{"formula": "amorphous-state ZrF₄", "case": "reaction Zr* + F* + Ga(NMe2)3(g) → Zr(NMe2)* + GaF(NMe2)2(g) at a top Zr atom (originally bonded to 6 F), A = 1.39 nm² per surface cell", "xc": "rev-vdW-DF2//r2SCAN+rVV10", "remark": "not checked against measurements; one site of one small amorphous model", "reaction energy of the ligand's uptake [eV]": 0.03}